Calculated properties

Q: What does LAK on r2SCAN geometries give for an O atom (bonded to 3 Ga; 3.19 Å from the defect) at interstitial H (charge +1; as a hydroxyl; nearest metals Ga at 2.4 Å, Ga at 2.5 Å, Ga at 3.0 Å, Ga at 3.3 Å and Ga at 3.4 Å) in amorphous form of Ga<sub>2</sub>O<sub>3</sub> (remark: such values missed their lab check; a learned potential made the glass)?
A: The ¹⁷O quadrupolar coupling constant C_Q is 5.07 MHz.

Q: What does HSE06 on r2SCAN geometries give for an O atom (bonded to 3 In and 1 Ga; 3.01 Å from the defect) at an O vacancy (charge +2; the missing O was bonded to 1 Ga and 2 Zn; nearest metals Ga at 2.0 Å, Zn at 2.1 Å, Zn at 2.7 Å, Ga at 3.1 Å and Ga at 3.1 Å) in InGaZnO<sub>4</sub> quenched into the amorphous state at 3 K ps⁻¹ (remark: such values missed their lab check; a learned potential made the glass; the structure isn't a minimum in HSE06; includes a lasting rearrangement of the glass)?
A: The ¹⁷O quadrupolar coupling constant C_Q is -2.28 MHz.

Task: estimate the r²SCAN result for an O atom (bonded to 3 In; to 3 In and 1 Zn without the defect; 3.19 Å from the defect) at interstitial H (charge -1; as H on metal; nearest metals In at 1.8 Å, Ga at 2.4 Å, Zn at 2.6 Å, Zn at 2.7 Å and Ga at 3.3 Å) in amorphous 1:1:4 indium-gallium-zinc oxide (remark: such values missed their lab check; a learned potential made the glass; usually not the lowest form at this charge).
Answer: ¹⁷O quadrupolar coupling constant C_Q -2.19 MHz and electric field gradient asymmetry parameter 0.84

Task: estimate the HSE06 on r2SCAN geometries result for an O atom (of a hydroxyl; neighbours Zn at 2.01 Å (which has 4 O), Ga at 2.19 Å (5 O), In at 2.21 Å (6 O); H at 0.980 Å; 0.98 Å from the defect) at interstitial H (charge +1; as a hydroxyl; nearest metals Zn at 2.3 Å, In at 2.3 Å, Zn at 2.4 Å, Ga at 2.7 Å and Zn at 3.0 Å) in amorphous 2:1:3 indium-gallium-zinc oxide (remark: such values missed their lab check; a learned potential made the glass).
Answer: ¹⁷O quadrupolar coupling constant C_Q -4.98 MHz and electric field gradient asymmetry parameter 0.47

Q: What does LAK on r2SCAN geometries give for an O atom (bonded to 4 In; 3.26 Å from the defect) (the higher in coupling of 2 such) at an O vacancy (charge +2; the missing O was bonded to 4 In; nearest metals In at 2.2 Å, In at 2.5 Å, In at 2.9 Å, In at 3.0 Å and In at 3.6 Å) in amorphous form of In<sub>2</sub>O<sub>3</sub> (remark: such values missed their lab check; a learned potential made the glass)?
A: The ¹⁷O quadrupolar coupling constant C_Q is 2.91 MHz.

Q: What does HSE06 on r2SCAN geometries give for an O atom (bonded to 2 Ga and 1 Zn; 3.13 Å from the defect) at interstitial H (charge -1; as a hydroxyl; nearest metals Ga at 2.5 Å, Ga at 2.6 Å, Ga at 2.6 Å, Ga at 2.7 Å and Ga at 2.8 Å) in non-crystalline Ga-Zn oxide of metal composition Ga:Zn = 5:1 (remark: such values missed their lab check; a learned potential made the glass; metals trap two of the electrons, and in HSE06 such forms are almost never as stable as charge +1)?
A: The ¹⁷O quadrupolar coupling constant C_Q is 5.44 MHz.

Q: What does HSE06 on r2SCAN geometries give for an O atom (bonded to 2 In and 1 Ga; 3.29 Å from the defect) at an O vacancy (charge +2; the missing O was bonded to 1 In, 1 Ga and 2 Zn; nearest metals Zn at 2.4 Å, Zn at 2.4 Å, Ga at 2.6 Å, Zn at 3.3 Å and Ga at 3.4 Å) in amorphous 1:1:2 indium-gallium-zinc oxide (remark: such values missed their lab check; a learned potential made the glass; includes a lasting rearrangement of the glass; the sign means little, as η is near 1)?
A: The ¹⁷O quadrupolar coupling constant C_Q is 4.09 MHz.

Q: What does r2SCAN with semicore states give for an O atom (bonded to 1 Ga and 2 Zn at 1.82 to 1.89 Å) in amorphous 2:1:1 indium-gallium-zinc oxide (defect-free, quenched sample 2) (remark: such values missed their lab check; a learned potential made the glass)?
A: The ¹⁷O quadrupolar coupling constant C_Q is 5.33 MHz.

Q: What does r2SCAN with semicore states give for an O atom (bonded to 3 In at 2.03 to 2.17 Å) in amorphous 5:1:3 indium-gallium-zinc oxide (defect-free, quenched sample 4) (remark: such values missed their lab check; a learned potential made the glass)?
A: The ¹⁷O quadrupolar coupling constant C_Q is 4.63 MHz.

Q: What does HSE06 on r2SCAN geometries give for an O atom (bonded to 1 In and 3 Zn; 3.06 Å from the defect) at interstitial H (charge -1; as a hydroxyl; nearest metals Zn at 2.4 Å, Zn at 2.4 Å, Zn at 2.6 Å, Zn at 2.8 Å and Zn at 2.9 Å) in non-crystalline In-Zn oxide of metal composition In:Zn = 1:5 (remark: such values missed their lab check; a learned potential made the glass; it may ionize in a larger cell; metals trap two of the electrons, and in HSE06 such forms are almost never as stable as charge +1; includes a lasting rearrangement of the glass)?
A: The ¹⁷O quadrupolar coupling constant C_Q is 1.60 MHz.

Q: What does HSE06 on r2SCAN geometries give for an O atom (bonded to 1 In and 2 Ga at 1.86 to 2.24 Å) in amorphous 1:3:2 indium-gallium-zinc oxide (defect-free, quenched sample 7) (remark: such values missed their lab check; a learned potential made the glass)?
A: The ¹⁷O quadrupolar coupling constant C_Q is 6.37 MHz.

Q: What does HSE06 on r2SCAN geometries give for an O atom (bonded to 3 In and 1 Zn; 3.92 Å from the defect) at an O vacancy holding one H (charge +1; as H on metal; the missing O was bonded to 1 In and 3 Zn; nearest metals Zn at 1.9 Å, Zn at 2.0 Å, Zn at 2.2 Å, In at 2.4 Å and Zn at 3.0 Å) in non-crystalline In-Zn oxide of metal composition In:Zn = 1:1 (remark: such values missed their lab check; a learned potential made the glass)?
A: The ¹⁷O quadrupolar coupling constant C_Q is 2.20 MHz.

Q: What does r²SCAN give for an O atom (bonded to 1 Ga and 4 Zn; 3.95 Å from the defect) at an O vacancy holding one H (charge +1; as H on metal; the missing O was bonded to 1 Ga and 3 Zn; nearest metals Zn at 1.8 Å, Zn at 1.9 Å, Zn at 2.3 Å, Ga at 2.8 Å and Zn at 3.3 Å) in amorphous 1:3:6 indium-gallium-zinc oxide (remark: such values missed their lab check; a learned potential made the glass)?
A: The ¹⁷O quadrupolar coupling constant C_Q is -2.72 MHz and the electric field gradient asymmetry parameter is 0.86.

Q: What does r²SCAN give for an O atom (bonded to 2 In and 2 Zn at 2.04 to 2.28 Å) in amorphous 4:1:1 indium-gallium-zinc oxide (defect-free, quenched sample 1) (remark: such values missed their lab check; a learned potential made the glass)?
A: The ¹⁷O quadrupolar coupling constant C_Q is 1.76 MHz and the electric field gradient asymmetry parameter is 0.60.

Task: estimate the HSE06 on r2SCAN geometries result for an O atom (bonded to 3 In and 1 Zn; 3.02 Å from the defect) at an O vacancy holding one H (charge +1; as H on metal; the missing O was bonded to 3 In and 1 Zn; nearest metals Zn at 1.8 Å, In at 2.1 Å, In at 2.3 Å, In at 2.6 Å and In at 3.4 Å) in non-crystalline In-Zn oxide of metal composition In:Zn = 2:1 (remark: such values missed their lab check; a learned potential made the glass).
Answer: ¹⁷O quadrupolar coupling constant C_Q 3.45 MHz

Q: What does LAK on r2SCAN geometries give for an O atom (bonded to 1 In and 3 Ga; 3.56 Å from the defect) at interstitial H (charge +1; as a hydroxyl; nearest metals Ga at 2.4 Å, In at 2.4 Å, In at 2.7 Å, Zn at 2.8 Å and Zn at 3.0 Å) in amorphous 2:1:2 indium-gallium-zinc oxide (remark: such values missed their lab check; a learned potential made the glass)?
A: The ¹⁷O quadrupolar coupling constant C_Q is 2.88 MHz.

Task: estimate the HSE06 on r2SCAN geometries result for an O atom (bonded to 3 Ga; 2.78 Å from the defect) at interstitial H (charge -1; as a hydroxyl; nearest metals Ga at 2.5 Å, Ga at 2.5 Å, Zn at 2.5 Å, Zn at 2.6 Å and Zn at 2.8 Å) in amorphous Ga-Zn oxide (Ga:Zn = 1:1) (remark: such values missed their lab check; a learned potential made the glass; metals trap two of the electrons, and in HSE06 such forms are almost never as stable as charge +1).
Answer: ¹⁷O quadrupolar coupling constant C_Q 5.64 MHz

Task: estimate the r²SCAN result for an O atom (bonded to 2 In and 1 Zn; 3.98 Å from the defect) at interstitial H (charge -1; as a hydroxyl; nearest metals Zn at 2.5 Å, Ga at 2.6 Å, In at 2.8 Å, In at 2.9 Å and In at 3.0 Å) in amorphous 2:3:1 indium-gallium-zinc oxide (remark: such values missed their lab check; a learned potential made the glass; metals trap two of the electrons, and in HSE06 such forms are almost never as stable as charge +1; includes a lasting rearrangement of the glass).
Answer: ¹⁷O quadrupolar coupling constant C_Q 4.44 MHz and electric field gradient asymmetry parameter 0.38

Q: What does HSE06 on r2SCAN geometries give for an O atom (neighbours Zn at 1.90 Å (which has 4 O), Zn at 1.92 Å (4 O), Zn at 1.93 Å (4 O), In at 2.25 Å (5 O); 2.66 Å from the defect) at interstitial H (charge -1; as H on metal; nearest metals In at 1.8 Å, Ga at 2.2 Å, Zn at 2.3 Å, In at 3.1 Å and In at 3.3 Å) in amorphous 3:1:2 indium-gallium-zinc oxide (remark: such values missed their lab check; a learned potential made the glass; usually not the lowest form at this charge)?
A: The ¹⁷O quadrupolar coupling constant C_Q is 1.50 MHz and the electric field gradient asymmetry parameter is 0.29.

Task: estimate the LAK on r2SCAN geometries result for an O atom (bonded to 2 In, 1 Ga and 1 Zn; 2.77 Å from the defect) at interstitial H (charge -1; as H on metal; nearest metals In at 1.7 Å, Ga at 2.5 Å, Ga at 2.6 Å, Zn at 3.2 Å and Ga at 3.3 Å) in amorphous In-Ga-Zn oxide (In:Ga:Zn = 2:2:1) (remark: such values missed their lab check; a learned potential made the glass; usually not the lowest form at this charge; includes a lasting rearrangement of the glass).
Answer: ¹⁷O quadrupolar coupling constant C_Q 5.89 MHz

Q: What does HSE06 on r2SCAN geometries give for an O atom (bonded to 2 In and 1 Ga at 1.84 to 2.24 Å) in non-crystalline In-Ga oxide of metal composition In:Ga = 2:1 (defect-free, quenched sample 1) (remark: such values missed their lab check; a learned potential made the glass)?
A: The ¹⁷O quadrupolar coupling constant C_Q is 4.61 MHz.

Task: estimate the r²SCAN result for an O atom (bonded to 3 In; 3.77 Å from the defect) at interstitial H (charge -1; as a hydroxyl; nearest metals In at 2.6 Å, In at 2.8 Å, In at 2.8 Å, In at 2.9 Å and Ga at 3.0 Å) in non-crystalline In-Ga oxide of metal composition In:Ga = 3:1 (remark: such values missed their lab check; a learned potential made the glass; the structure isn't a minimum in HSE06; it may ionize in a larger cell; metals trap two of the electrons, and in HSE06 such forms are almost never as stable as charge +1; includes a lasting rearrangement of the glass).
Answer: ¹⁷O quadrupolar coupling constant C_Q 5.03 MHz and electric field gradient asymmetry parameter 0.17

Q: What does LAK on r2SCAN geometries give for an O atom (bonded to 1 In, 2 Ga and 1 Zn at 1.86 to 2.33 Å) in amorphous In-Ga-Zn oxide (In:Ga:Zn = 1:4:1) (defect-free, quenched sample 1) (remark: such values missed their lab check; a learned potential made the glass)?
A: The ¹⁷O quadrupolar coupling constant C_Q is -3.24 MHz.

Task: estimate the r2SCAN with semicore states result for an O atom (bonded to 1 In and 2 Ga at 1.83 to 2.14 Å) in amorphous In-Ga oxide (In:Ga = 1:5) (defect-free, quenched sample 2) (remark: such values missed their lab check; a learned potential made the glass).
Answer: ¹⁷O quadrupolar coupling constant C_Q 5.66 MHz